Computed values

We ran PET-OMat-S (machine-learned potential) on a neutral vacancy on the sulfur sublattice (site 5 of 5) in Sn₂Pb₅S₅Se₂ [Cm] (42-atom cell, chemical potentials of the pure elements) and found that its defect formation enthalpy ΔHf is 1.85 eV.

When AuPt₃La [Imm2] is calculated with GGA-PBEsol, the bulk modulus B0 is 154 GPa.

We ran LDA on the (100) surface of PdCuAsO [P4/nmm] (5.8 Å film) and found that its N(E) within ~0.2 eV of EF is 0.769 states/eV per atom.

When a neutral vacancy on the oxygen sublattice (site 2 of 2) in ScYO₃ [R3] (30-atom cell, chemical potentials of the pure elements) is calculated with r2SCAN+D3(BJ)-ATM, the defect formation enthalpy ΔHf is 7.07 eV.

We ran r²SCAN on Co₂WNb₃ [P4/mmm] and found that its N(E) within ~0.4 eV of EF is 0.615 states/eV per atom, its degree of spin polarisation around EF is 34.24 % and its largest local spin magnetic moment μ_spin is 1.675 Bohr magnetons.

When a (100) slab of CuIrZr [Cmcm] (film 6.3 angstroms in thickness) is calculated with r²SCAN, the surface formation energy is 2.12 J/m².

We ran r²SCAN on Mg₂C₃ [C2/m] and found that its atomic volume is 10.8 Å³/atom.

We ran r²SCAN on a neutral vacancy on the lanthanum sublattice in Zn₃RuLa₂ [R3̄m] (24-atom supercell) and found that its N(E) within ~0.4 eV of EF is 0.610 states/eV per atom.

When a (11-20) film of Mg2InN (about 8 Å thick (on the ordered crystal's own axes), with Tl for the outermost In) is calculated with GGA-PBEsol, the computed electronic band gap is 0.00 eV.

We ran r²SCAN on a neutral Na-on-K antisite in KNa2PO3S [Cm] (32-atom cell) and found that its mean outward displacement of first-shell atoms from the defect site is -0.035 Å and its largest displacement of a host atom is 0.089 Å.

We ran r²SCAN on a (101̄0) slab of Sn₃Ru₂Ti₃ [P6̄2m] (film 18.8 angstroms in thickness) and found that its surface formation energy is 1.73 J/m².

When AlFeLa₂C [P4/mmm] is calculated with GGA-PBEsol, the transverse wave speed cT in a polycrystalline solid is 2.616 km/s and the Debye characteristic temperature from elastic data is 317.3 K.

We ran GGA-PBEsol on Y substituting for La (next to 4 Fe and 10 Sn) in La3Fe2Sn7 [P2/m] (1 in 6) (remark: doubtful) and found that its total magnetization of the cell is 3.524 Bohr magnetons and its largest local spin magnetic moment μ_spin is 0.958 Bohr magnetons.

When a (112̄0) slab of Ga₄NP₂As [P3m1] (film 5.6 angstroms in thickness) is calculated with HLE17, the ionization energy is 6.51 eV.

When a neutral N vacancy (site 3 of 6) in TaW3Mo2N6 [P3m1] (48-atom cell) is calculated with r2SCAN+D3(BJ), the N(E) within ~0.4 eV of EF is 0.622 states/eV per atom.

When tin on the indium site in InPt₃ [C2/m] (1/8 substitution) is calculated with HSE, the N(E) within ~0.4 eV of EF is 0.393 states/eV per atom.

We ran MS1 on a neutral hydrogen interstitial in Pt₉MnSc₂ [P4/mmm] (24-atom cell, chemical potentials of the pure elements) (remark: doubtful: it includes the strain energy of another functional's geometry) and found that its defect formation enthalpy ΔHf is 0.49 eV.

We ran HSE on the (100) surface of BiSb3Te6 [Imm2] (6.5 Å film) (remark: doubtful) and found that its N(E) within ~0.2 eV of EF is 0.312 states/eV per atom.

We ran r²SCAN on a (010) slab of AlAg₂Mn₂S₆ [C2/m] (film 15.2 angstroms in thickness) and found that its vacuum work function is 5.32 eV.

When silver on the tin site in a sheet of SnSe (1/18 substitution) is calculated with BLYP, the vacuum work function is 4.05 eV.

When a 2D sheet of AsP [R3̄m] (1L) is calculated with HSEsol (remark: doubtful: this k-mesh is coarse for a metal), the CBM depth below vacuum is 3.62 eV.

When chromium on the ruthenium site in Al₃Ru₂ [I4/mmm] (1/10 substitution) is calculated with r²SCAN, the cell parameter a is 3.073 Å, the c-axis length is 14.41 Å, the ⟨d⟩ from the doped site to its 14 NNs is 2.796 Å and the relative change in volume per atom is 0.674 %.

We ran PET-OMat-S (machine-learned potential) on AuAg₂Na₃C₆ [C2/m] and found that its ΔEf is 0.29 eV/atom.

We ran mBEEF on Hf2Pt2InSb [I-42d] (remark: doubtful: it includes the strain energy of another functional's geometry) and found that its ΔEf is -1.11 eV/atom.

We ran HSE06+D3 on NbPo₂H [R3m] and found that its computed direct gap Eg,dir is 1.640 eV.

We ran GGA-PBEsol on CuPt [Pm3̄m] and found that its atomic volume is 13.2 Å³/atom.

When Y₂SSeH₂ [P3̄m1] is calculated with r2SCAN+rVV10, the computed electronic band gap is 2.40 eV.

When Ni₃Fe₂Mn [P4/nmm] is calculated with GGA-PBEsol, the atomic volume is 10.7 Å³/atom.

When selenium on the zinc site in ZnAg₂SiO₄ [Pc] (1/4 substitution) is calculated with HSE, the computed largest Eg near the Fermi energy is 2.015 eV and the computed electronic gap between occupied and empty levels is 2.015 eV.

We ran GGA-PBEsol on oxygen on the nitrogen site (site 1 of 5) in ZrHf₇C₃N₅ [P3m1] (20% O substitution) and found that its N(E) within ~0.4 eV of EF is 0.273 states/eV per atom.

We ran GGA-PBEsol on a neutral Ca vacancy (12-fold site) in Ca4Cu [Pm-3m] (40-atom cell, Cu-rich) and found that its defect formation enthalpy ΔHf is 0.81 eV.

We ran PET-OMat-S (machine-learned potential) on silicon on the phosphorus site (site 2 of 5) in In₆P₅As [Pm] (1/10 substitution) and found that its substitutional energy is 1.49 eV.